First-principles data

formula	space group	system	functional	result	measured
ZnTc2Si3	P4/nmm	-	r2SCAN meta-GGA	D_calc 7.24 g/cm3; energy relative to competing phases 63 meV per atom; cohesive energy of the solid 5.08 eV per atom; density of states at the Fermi level 0.45 per eV per atom	-
takedaite (tricalcium diborate)	-	-	r2SCAN meta-GGA	D_calc 3.12 g/cm3; energy relative to competing phases -52 meV per atom; cohesive energy of the solid 6.39 eV per atom	density = 3.1 g/cm³ (takedaite, measured specific gravity)
Al2CoSe4	Pna21	-	r2SCAN+rVV10	D_calc 4.32 g/cm3; energy relative to competing phases 9 meV per atom; cohesive energy of the solid 4.12 eV per atom	-
Mo9Ge	P21/m	-	DFT (PBEsol)	D_calc 10.24 g/cm3; density of states at the Fermi level 0.48 per eV per atom	-
KCo2Ge2	I4/mmm	-	r2SCAN meta-GGA	D_calc 5.18 g/cm3; energy relative to competing phases 166 meV per atom; cohesive energy of the solid 3.60 eV per atom; density of states at the Fermi level 0.61 per eV per atom	-
ZrS2 (zirconium(IV) sulfide)	Fd-3m	-	r2SCAN+rVV10	D_calc 3.68 g/cm3; cohesive energy of the solid 5.83 eV per atom	ZrS2 (P-3m1): cohesive energy = 5.98 eV per atom (heats of formation); ZrS2 (hexagonal, P-3m1): density = 3.87 g/cm³
SnCo3Si	P4/nmm	-	r2SCAN meta-GGA	D_calc 7.77 g/cm3; energy relative to competing phases 59 meV per atom; cohesive energy of the solid 4.55 eV per atom; density of states at the Fermi level 0.59 per eV per atom	-
Fe5B12N12Se5	P-1	-	r2SCAN meta-GGA	D_calc 3.54 g/cm3; energy relative to competing phases 28 meV per atom; cohesive energy of the solid 6.00 eV per atom	-
Os3O6H	Pmn21	-	r2SCAN meta-GGA	D_calc 11.20 g/cm3; energy relative to competing phases 133 meV per atom; cohesive energy of the solid 5.26 eV per atom; density of states at the Fermi level 0.29 per eV per atom	-
Ta37Ni26Ga15	C2/m	no spin	r2SCAN meta-GGA	D_calc 13.71 g/cm3; cohesive energy of the solid 6.22 eV per atom; density of states at the Fermi level 0.765 per eV per atom	-
NbSnCaN3	Pbcn	non-spin-polarized	r2SCAN meta-GGA	D_calc 5.18 g/cm3; cohesive energy of the solid 5.25 eV per atom	-
ZnNiP2	P-3m1	-	r2SCAN meta-GGA	D_calc 5.39 g/cm3; cohesive energy of the solid 3.42 eV per atom; density of states at the Fermi level 0.407 per eV per atom	-
Al5CaP3	Pm	-	r2SCAN meta-GGA	D_calc 2.43 g/cm3; energy relative to competing phases 59 meV per atom; cohesive energy of the solid 3.97 eV per atom; density of states at the Fermi level 0.11 per eV per atom	-
AlFe3O6	Pna21	-	r2SCAN+U	D_calc 4.71 g/cm3; energy relative to competing phases 39 meV per atom	-
NbZrBaSe5	P-1	-	r2SCAN meta-GGA	D_calc 5.07 g/cm3; energy relative to competing phases 33 meV per atom; cohesive energy of the solid 4.91 eV per atom	-
Nb3Ca5O12	P21/c	-	r2SCAN meta-GGA	D_calc 4.38 g/cm3; energy relative to competing phases 25 meV per atom; cohesive energy of the solid 6.38 eV per atom	-
Te2S	P21	-	r2SCAN+rVV10	D_calc 4.96 g/cm3; energy relative to competing phases 22 meV per atom; cohesive energy of the solid 2.67 eV per atom	-
HgCuSbSe3	P213	-	r2SCAN+rVV10	D_calc 6.18 g/cm3; cohesive energy of the solid 2.78 eV per atom	-
AuTi3Sb5	P4/mmm	-	r2SCAN+rVV10	D_calc 7.84 g/cm3; energy relative to competing phases 292 meV per atom; cohesive energy of the solid 3.78 eV per atom; density of states at the Fermi level 0.54 per eV per atom	-
alpha-cesium hydrogen difluoride	-	-	r2SCAN meta-GGA	D_calc 3.91 g/cm3; energy relative to competing phases -46 meV per atom; cohesive energy of the solid 3.61 eV per atom	density = 3.86 g/cm³ (tetragonal, 298 K)
ordered Mg0.6Zn0.4O	C2/m	-	r2SCAN meta-GGA	D_calc 4.98 g/cm3; energy relative to competing phases 37 meV per atom; cohesive energy of the solid 4.63 eV per atom	-
FeMn2LiO4	I-42m	-	r2SCAN+U	D_calc 4.04 g/cm3; energy relative to competing phases 13 meV per atom	-
FeF3 (iron trifluoride)	P6322	-	r2SCAN+U	D_calc 3.98 g/cm3	FeF3 (hexagonal): density = 3.52 g/cm³
Ga2O	P-3m1	-	r2SCAN meta-GGA	D_calc 5.46 g/cm3; cohesive energy of the solid 3.48 eV per atom; density of states at the Fermi level 0.156 per eV per atom	Ga2O (phase not stated): density = 4.77 g/cm³